Computed values

compound  case  theory  lattice constant a [Å]  lattice constant c [Å]  mean distance from the doped site to its 6 nearest neighbours [Å]  change in volume per atom [%]
LiNbO3-type lithium tantalate  Pb_Li defect, 1 in 8  r2SCAN meta-GGA  5.291  13.80  2.513  5.892